Computed values

Task: estimate the SevenNet-l3i5 (machine-learned potential) result for a neutral Nb vacancy defect (v<sub>Nb</sub>) in tetragonal NbTa<sub>2</sub> [I4/mmm] (27-atom simulation cell, Nb-rich chemical potentials).
Answer: formation energy 2.9 eV

Q: What does PET-OMat-S+D3(BJ) (machine-learned potential) give for a Ta dopant on a Zr site (Ta<sub>Zr</sub>) (next to 1 S and 5 Se) in monoclinic Zr<sub>2</sub>Hf<sub>2</sub>S<sub>3</sub>Se<sub>5</sub> [Pm] (substitution level 1/4)?
A: The substitution energy is 1.7 eV.

Task: estimate the HISS result for the (100) surface of TaNb5W2 [I4/mmm] (9.1 Å film).
Answer: calculated band gap 0.0 eV

Q: What does HSE give for an In dopant on a Si site (In<sub>Si</sub>) in tetragonal GeSiO<sub>4</sub> [I-4] (20% In-doped)?
A: The calculated widest gap near the Fermi level is 5.057 eV, the calculated gap between filled and empty levels is 0.631 eV, the net spin moment of the cell is 1 μB and the largest spin moment on one atom is 0.185 μB.

Task: estimate the r²SCAN result for a Ge dopant on a N site (Ge<sub>N</sub>) (next to 3 Zr) in rhombohedral Zr<sub>3</sub>Si<sub>3</sub>N<sub>8</sub> [R3] (substitution level 1/16).
Answer: net spin moment of the cell 0.999 μB and largest spin moment on one atom 0.110 μB

Q: What does HSE give for a thin film exposing the (111) face of VK<sub>2</sub>Br<sub>6</sub> (film thickness ~12 Å, plane indexed on the ordered lattice, Ag replacing the outermost K atoms) (remark: doubtful)?
A: The calculated band gap is 1.4 eV.

Q: What does HSE give for rhombohedral Sn<sub>5</sub>InAg<sub>3</sub>Au<sub>3</sub>Pd<sub>3</sub> [R3]?
A: The volume is 21 Å³/atom.

Q: What does HSE give for monoclinic CoRuBaO<sub>5</sub> (010) [C2/c] (9.3 Å thick film) (remark: doubtful)?
A: The magnetic moment is 0.2 μB/atom.